First-principles data

| Formula | Space group | Theory | Result |
|---|---|---|---|
| C₁₃H₁₀FNO₄S | Pc | r²SCAN+rVV10 | ΔH_f -0.22 eV atom⁻¹ |
| Y₈IrZn₂ | C2/m | r²SCAN | paramagnetic Curie–Weiss temperature 12 K |